Calculated properties

Compound	Symmetry	Functional	Remark	E_f [eV/atom]
SiC2N4	Pn-3m, No. 224	MS0	-	-0.15
Li2BaMg2Si2	R-3m, No. 166	LDA	-	-0.36
Ga3B2P5	Imm2	r2SCAN+rVV10	-	-0.34
AgGa3P2Se2	P-4m2, No. 115	PET-OMAD-S (machine-learned potential)	-	-0.39
CuSc2AsS2	I-4m2, No. 119	N12	-	-0.93
RbTlS	P3m1	HSE06	doubtful: it includes the strain energy of another functional's geometry	-0.73
La2GaTe	Cmcm, No. 63	LDA	doubtful: it includes the strain energy of another functional's geometry	-1.04
CuGa3As2Te2	P-4m2, No. 115	HSE06	-	-0.43
BaSiSe3	C2/m, No. 12	r2SCAN-L	-	-1.25
PtNb2S4Se2	C2/m	r2SCAN+D3(BJ)	-	-0.98
CaRu2S6	P-31m, No. 162	MACE-MPA-0 (machine-learned potential)	-	-0.54
Hf2SnS4Se2	P-3m1	r2SCAN+D3(BJ)	-	-1.39
KBSiS4	I-4	PET-OMAD-S (machine-learned potential)	-	-0.70
Zr3NbC4	Cmmm, No. 65	r2SCAN+SOC	-	-0.99
Ru3Al5	I4mm	HSE06	doubtful: it includes the strain energy of another functional's geometry	-0.58
Ba4ZnCd3Sn4	Imm2, No. 44	PBEsol	-	-0.57